Q: What does DFT (r2SCAN) give for LaMg8Al4 in I4/mmm?
A: The mass density is 2.62 g/cm³, the E_hull (compound itself excluded from the hull) is 55 meV/atom, the E_coh is 2.56 eV atom⁻¹ and the density of states at the Fermi energy is 0.34 per eV per atom.

Task: estimate the r2SCAN+U result for Co7O2(AsO6)(AsO4) in Imma.
Answer: elastic shear modulus 63 GPa and elastic modulus (E) 167 GPa

Task: estimate the DFT (r2SCAN) result for Pd7Cu in Fm-3m (remark: the magnetic order is undecided).
Answer: maximum local moment m_max 0.27 μB, magnetization 0.18 T, abs(P(E_F)) 25 % and energy gain of the FM state over the most stable alternative spin configuration 4 meV per magnetic atom

Q: What does DFT (r2SCAN) give for Pr2PtO4 in I4/mmm (remark: 4f levels left out)?
A: The calculated VBM–CBM gap is 0.0 eV.